{"compound": "FePd6Te", "space_group": "P4/mmm", "method": "r2SCAN meta-GGA", "shear modulus [GPa]": 40.1, "Young's modulus [GPa]": 111, "Poisson ratio": 0.38, "density [g/cm³]": 11, "hydrostatic bulk modulus [GPa]": 159, "universal anisotropy index": 0.72}
{"compound": "Mg4Ag5Bi", "space_group": "P4/mmm", "method": "r2SCAN meta-GGA", "shear modulus [GPa]": 20.6, "Young's modulus [GPa]": 56.2, "Poisson ratio": 0.36, "density [g/cm³]": 7.26, "hydrostatic bulk modulus [GPa]": 69.2, "universal anisotropy index": 2.1}
{"compound": "Ag2TeO3", "space_group": "P21/c", "method": "r2SCAN meta-GGA", "shear modulus [GPa]": 8.4, "Young's modulus [GPa]": 23.5, "Poisson ratio": 0.40, "density [g/cm³]": 7.09, "hydrostatic bulk modulus [GPa]": 36.5, "universal anisotropy index": 1.3}
{"compound": "Ba3Mg2Zn4", "space_group": "C2/m", "method": "r2SCAN meta-GGA", "shear modulus [GPa]": 8.4, "Young's modulus [GPa]": 22.7, "Poisson ratio": 0.35, "density [g/cm³]": 4.36, "hydrostatic bulk modulus [GPa]": 23.5, "universal anisotropy index": 3.2}
{"compound": "LaYPdCu", "space_group": "Amm2", "method": "r2SCAN meta-GGA", "shear modulus [GPa]": 19.8, "Young's modulus [GPa]": 54.2, "Poisson ratio": 0.37, "density [g/cm³]": 6.96, "hydrostatic bulk modulus [GPa]": 68.2, "universal anisotropy index": 0.22}
{"compound": "CaAg10Zn2", "space_group": "Fmmm", "method": "r2SCAN meta-GGA", "shear modulus [GPa]": 24.9, "Young's modulus [GPa]": 68.2, "Poisson ratio": 0.37, "density [g/cm³]": 8.76, "hydrostatic bulk modulus [GPa]": 89.1, "universal anisotropy index": 0.72}
{"compound": "Ti10Sn3Sb3", "space_group": "P-62m", "method": "r2SCAN meta-GGA", "shear modulus [GPa]": 42.6, "Young's modulus [GPa]": 114, "Poisson ratio": 0.33, "density [g/cm³]": 6.59, "hydrostatic bulk modulus [GPa]": 114, "universal anisotropy index": 0.92}
{"compound": "Cu4HfTe4", "space_group": "I-42m", "method": "r2SCAN+rVV10", "shear modulus [GPa]": 29.4, "Young's modulus [GPa]": 75.8, "Poisson ratio": 0.29, "density [g/cm³]": 7.19, "hydrostatic bulk modulus [GPa]": 59.7, "universal anisotropy index": 0.31}
{"compound": "V5Al4", "space_group": "I4/mmm", "method": "r2SCAN meta-GGA", "shear modulus [GPa]": 81.2, "Young's modulus [GPa]": 201, "Poisson ratio": 0.24, "density [g/cm³]": 4.71, "hydrostatic bulk modulus [GPa]": 129, "universal anisotropy index": 1.3}
{"compound": "SrCaRhGa", "space_group": "R3m", "method": "r2SCAN+rVV10", "shear modulus [GPa]": 10.1, "Young's modulus [GPa]": 27.3, "Poisson ratio": 0.36, "density [g/cm³]": 4.14, "hydrostatic bulk modulus [GPa]": 27.0, "universal anisotropy index": 1.8}
{"compound": "Y5Ir2Zn", "space_group": "I4/mcm", "method": "r2SCAN meta-GGA", "shear modulus [GPa]": 23.5, "Young's modulus [GPa]": 63.0, "Poisson ratio": 0.34, "density [g/cm³]": 7.52, "hydrostatic bulk modulus [GPa]": 64.2, "universal anisotropy index": 0.42}
{"compound": "RhIrTaO6", "space_group": "P42nm", "method": "r2SCAN meta-GGA", "shear modulus [GPa]": 94.4, "Young's modulus [GPa]": 253, "Poisson ratio": 0.34, "density [g/cm³]": 9.56, "hydrostatic bulk modulus [GPa]": 265, "universal anisotropy index": 2.4}
{"compound": "Mn3Cu4Ge2", "space_group": "P-62m", "method": "r2SCAN meta-GGA", "shear modulus [GPa]": 56.4, "Young's modulus [GPa]": 146, "Poisson ratio": 0.29, "density [g/cm³]": 7.84, "hydrostatic bulk modulus [GPa]": 116, "universal anisotropy index": 0.38}
{"compound": "Sc4IrAg3", "space_group": "R-3m", "method": "r2SCAN meta-GGA", "shear modulus [GPa]": 36.0, "Young's modulus [GPa]": 96.9, "Poisson ratio": 0.35, "density [g/cm³]": 7.61, "hydrostatic bulk modulus [GPa]": 105, "universal anisotropy index": 0.16}
{"compound": "B19 MoRh", "method": "r2SCAN meta-GGA", "shear modulus [GPa]": 138, "Young's modulus [GPa]": 356, "Poisson ratio": 0.29, "density [g/cm³]": 11.4, "hydrostatic bulk modulus [GPa]": 287, "universal anisotropy index": 0.25}
{"compound": "BaSr5Zn4", "space_group": "P4/mmm", "method": "r2SCAN meta-GGA", "shear modulus [GPa]": 14.4, "Young's modulus [GPa]": 35.1, "Poisson ratio": 0.22, "density [g/cm³]": 3.98, "hydrostatic bulk modulus [GPa]": 20.5, "universal anisotropy index": 0.06}